Calculated properties

formula; space group; theory; result
Yb2CuOsO6; C2/m, #12; DFT-HSE06; calculated band gap 0.7 eV
NaBiCu2F8; I422, #97; r²SCAN+U; formation energy -2.3 eV/atom
Pd3Au2Sn; Cmmm; DFT-r2SCAN; "electrons per atom (filled shells, Pd 4d) 9.4; band centre from the Fermi level (filled shells, Pd 4d) -2.93 eV; electrons per atom (filled shells, Au 5d) 9.7; band centre from the Fermi level (filled shells, Au 5d) -4.24 eV; electrons per atom (filled shells, Sn 5s) 1.4; band centre from the Fermi level (filled shells, Sn 5s) -8.37 eV"
NaGaSi3O8; P-1, #2; DFT-r2SCAN; distance to the next valence band 0.02 eV